DFT results

Crystal; Case; Functional; Remark; Result
a free-standing (010) film of 6 cation layers cut from polar orthorhombic (Pca21) HfO2; polar axis c, with 2 H2O taken up on each face per 26 Å² cell; one-shot HSE06 on r2SCAN+rVV10 orbitals and geometries; "not checked against measurements; sensitive to the arrangement of H; the k-mesh can miss a band edge"; "ionisation energy (mean of both faces) 8.11 eV; depth of the conduction band minimum below the vacuum level, averaged over both faces 1.73 eV; calculated bandgap (counting any surface states) 6.38 eV"
a free-standing (011) film of 8 cation layers cut from polar orthorhombic (Pca21) ZrO2; polar axis c, with 1 × (F⁻ added on the positive face and H⁺ added on the negative face) per 38 Å² cell; HSE06 on r2SCAN+rVV10 geometries; "not checked against measurements; sensitive to the arrangement of H; the k-mesh can miss a band edge"; "ionization potential (IP) on the positive-polarization side 8.94 eV; ionisation potential at the negatively polarised face 6.37 eV; electron affinity of the positive polar surface 4.14 eV; electron affinity (EA) on the face with negative polarisation charge 1.57 eV; calculated bandgap (counting any surface states) 4.80 eV"
free-standing (110) slab of polar orthorhombic (Pca21) Hf0.5Zr0.5O2 with 10 cation layers; polar axis c, Hf and Zr in alternate planes, bare; one-shot HSE06 on r2SCAN+rVV10 orbitals and geometries; "not checked against measurements; the k-mesh can miss a band edge"; "ionisation energy (mean of both faces) 6.58 eV; depth of the conduction band minimum below the vacuum level, averaged over both faces 1.37 eV; calculated bandgap (counting any surface states) 5.21 eV"